Calculated properties

crystal & space group & system & functional & result \\
\hline
Sr4AlVO8 & C2/m & - & DFT-PBE & lowest q = 0 optical phonon frequency ν$_{opt}$ (minus sign if imaginary) -329.9 cm⁻¹ \\
spinel copper cobalt sulfide & - & external pressure of 10 GPa & CHGNet 0.3.0 (machine-learned potential) & lowest q = 0 optical phonon frequency ν$_{opt}$ (minus sign if imaginary) 93.42 cm⁻¹ \\
GeSiC2 & R3m & on the lattice of SnSiC2 & DFT-PBEsol & lowest q = 0 optical phonon frequency ν$_{opt}$ (minus sign if imaginary) 201.7 cm⁻¹ \\
Fe$_{3}$CoB$_{2}$ & Fmm2 & - & MACE-MPA-0 (machine-learned potential) & lowest q = 0 optical phonon frequency ν$_{opt}$ (minus sign if imaginary) 116.5 cm⁻¹ \\
BiSnCuAg & Pmm2 & - & DFT-PBE & lowest q = 0 optical phonon frequency ν$_{opt}$ (minus sign if imaginary) 29.66 cm⁻¹ \\
TaCoSn$_{2}$O$_{6}$ & Fm$\bar{3}$m & - & SevenNet-l3i5 (machine-learned potential) & lowest q = 0 optical phonon frequency ν$_{opt}$ (minus sign if imaginary) -193.9 cm⁻¹ \\
Hg$_{2}$PbI$_{6}$ & R3m & - & MACE-MPA-0+D3(BJ) (machine-learned potential) & lowest q = 0 optical phonon frequency ν$_{opt}$ (minus sign if imaginary) 11.06 cm⁻¹ \\
CuGdSrO$_{4}$ & I4mm & - & MACE-MPA-0 (machine-learned potential) & lowest q = 0 optical phonon frequency ν$_{opt}$ (minus sign if imaginary) 31.04 cm⁻¹ \\
WNbAl10 & P312 & - & SevenNet-l3i5 (machine-learned potential) & lowest q = 0 optical phonon frequency ν$_{opt}$ (minus sign if imaginary) 85.64 cm⁻¹ \\
boron nitride (BN) & P$\bar{6}$m2 & external pressure of 1 GPa & GFN1-xTB (tight binding) & lowest q = 0 optical phonon frequency ν$_{opt}$ (minus sign if imaginary) 18.22 cm⁻¹ \\
GaYO$_{3}$ & R$\bar{3}$c & fixed YAlO$_{3}$ cell & DFT-PBE & lowest q = 0 optical phonon frequency ν$_{opt}$ (minus sign if imaginary) -90.76 cm⁻¹; average ε$_{∞}$ 4.501; n$_{∞}$ (orientational average) 2.122; birefringence (n$_{e}$ − n$_{o}$) -0.075 \\
scandium orthoniobate (ScNbO$_{4}$) & P$\bar{4}$m2 & external pressure of 4 GPa & DFT-PBE & lowest q = 0 optical phonon frequency ν$_{opt}$ (minus sign if imaginary) -143.3 cm⁻¹ \\
diantimony tritelluride (Sb$_{2}$Te$_{3}$) & - & 2D form, biaxially strained in plane by +3% & DFT (LDA) & lowest q = 0 optical phonon frequency ν$_{opt}$ (minus sign if imaginary) 48.24 cm⁻¹ \\
InAlSbAs & R3m & on the lattice of InGaSbAs & DFT-PBE & lowest q = 0 optical phonon frequency ν$_{opt}$ (minus sign if imaginary) 47.07 cm⁻¹ \\
SnSi$_{5}$ & Imm2 & - & GFN1-xTB (tight binding) & lowest q = 0 optical phonon frequency ν$_{opt}$ (minus sign if imaginary) 74.24 cm⁻¹ \\
AlInCu$_{2}$O$_{4}$ & P$\bar{3}$m1 & uniaxial [1$\bar{1}$00] strain of +2.4% & MACE-MPA-0+D3(BJ) (machine-learned potential) & lowest q = 0 optical phonon frequency ν$_{opt}$ (minus sign if imaginary) 44.72 cm⁻¹ \\